OH-terminated α-cristobalite SiO2(101) bearing 4.9 single Si–OH groups per square nanometer, C atom (in C9H27N3Sn; bonded to H, 2 C and Sn) of reacted Sn(iPr)(NMe2)3 (turned into C9H27N3Sn (with H2 from the slab, on O)), adsorbed at a surface density of 0.61 × 10¹⁴ per cm²; r²SCAN+rVV10 (remark: other products may be lower); bond length d(C-H) 1.09 angstrom; length of the shortest carbon–carbon bond 1.52 angstrom; d_max(C–C) 1.53 angstrom; bond length d(C-Sn) 2.18 angstrom; perpendicular height above the outermost heavy atom of the adsorbate-free substrate 1.9 angstrom